Calculated properties

Compound	System	Method	Remark	Result
aqueous cleavage of the Ge-N bond of Ge(OH)3-NHGeH3 (a cluster model of germanium oxynitride) by OH⁻	3 additional explicit H₂O, etchant at 1 mol L⁻¹, associative reaction path	ωB97M-V/C-PCM//B3LYP-D4	this method missed its lab check	free energy of activation ΔG<sub>act</sub> (25 °C, max. rise from reactants or any prior minimum) 34.9 kJ mol⁻¹; log10 of the pseudo-first-order Eyring rate constant per bond in s⁻¹ at 25 °C and 1 mol/L etchant 6.7
reaction of GeCl<sub>3</sub>–OGeH<sub>3</sub> (model compound for GeO<sub>2</sub>) with HF and the H<sub>3</sub>O⁺ ion that cleaves the Ge–O linkage in water	extra explicit H2O: 3, etchant: 1 mol/L, preassociated, mechanism: associative	PBE0-D3(BJ)/SMD//B3LYP-D4	this method missed its lab check	free energy of activation ΔG<sub>act</sub> (25 °C, max. rise from reactants or any prior minimum) 54.4 kJ mol⁻¹; log10(k<sub>Eyring</sub>/s⁻¹) per bond at 25 °C with 1 mol/L pre-associated etchant 3.3
reaction of the F⁻ anion with the silicon nitride model compound Si(NH<sub>2</sub>)(OH)<sub>2</sub>-NHSiH<sub>3</sub> to break the Si–N bond under aqueous conditions	3 additional explicit H₂O, etchant at 1 mol L⁻¹, associative reaction path	PBE0-D3(BJ)/SMD//B3LYP-D4	this method missed its lab check; ωB97M-V's Si-N barriers are far below those from measured etch rates	free energy of activation ΔG<sub>act</sub> (25 °C, max. rise from reactants or any prior minimum) 65.3 kJ mol⁻¹; log10 of the pseudo-first-order Eyring rate constant per bond in s⁻¹ at 25 °C and 1 mol/L etchant 1.3
the aqueous cleavage of the Si-O bond of Si(OSiH3)(OH)2-OSiH3 (a cluster model of SiO2) by H3PO4	3 further explicit waters, etchant at 1 mol/L, an alternative to the lowest path found, associative path	ωB97M-V/C-PCM//B3LYP-D4	this method missed its lab check	free energy of activation ΔG<sub>act</sub> (25 °C, max. rise from reactants or any prior minimum) 88.5 kJ mol⁻¹
H<sub>3</sub>O⁺-assisted Si–N bond scission by HF in water at a corner SiH-NH unit of the silicon nitride cage cluster Si<sub>4</sub>(NH)<sub>6</sub> with its remaining corners capped by H	direct mechanism without adduct formation, not the lowest-energy route found, 3 extra explicit waters, 1 mol L⁻¹ pre-associated etchant	ωB97M-V/SMD//B3LYP-D4	this method missed its lab check; ωB97M-V's Si-N barriers are far below those from measured etch rates	free energy of activation ΔG<sub>act</sub> (25 °C, max. rise from reactants or any prior minimum) 0.0 kJ mol⁻¹
the aqueous cleavage of the Si-O bond of Si(OH)3-OSiH3 (a cluster model of SiO2) by water	2 further explicit waters, in pure water, associative path	r2SCAN-D4/SMD//B3LYP-D4	this method missed its lab check	free energy of activation ΔG<sub>act</sub> (25 °C, max. rise from reactants or any prior minimum) 78.2 kJ mol⁻¹; log10 of the per-bond transition state theory rate in s⁻¹ at 25 °C in pure H2O -0.9
the aqueous cleavage of the Ga-N bond of [Ga(OH)3-NH2]⁻ (a cluster model of GaN in an alkali) by F⁻	3 further explicit waters, etchant at 1 mol/L, an alternative to the lowest path found, a path on which the metal first binds the new group	ωB97M-V/SMD//B3LYP-D4	this method missed its lab check; continuum solvation is poor at so high a charge; the metal has fewer neighbors than in many solids, so may react far more easily than its film; the metal may hold too few waters; ωB97M-V's barriers on metals are below measured ones	free energy of activation ΔG<sub>act</sub> (25 °C, max. rise from reactants or any prior minimum) 51.0 kJ mol⁻¹
aqueous cleavage of the Si-Si bond of Si(BH3⁻)(SiH3)(OH)-SiH3 (a cluster model of silicon with boron) by water	neat H₂O, direct path not via an adduct, 3 added explicit H₂O	r2SCAN-D4/SMD//B3LYP-D4	this method missed its lab check	free energy of activation ΔG<sub>act</sub> (25 °C, max. rise from reactants or any prior minimum) 113.3 kJ mol⁻¹; log10 of the per-bond transition state theory rate in s⁻¹ at 25 °C in pure H2O -7.1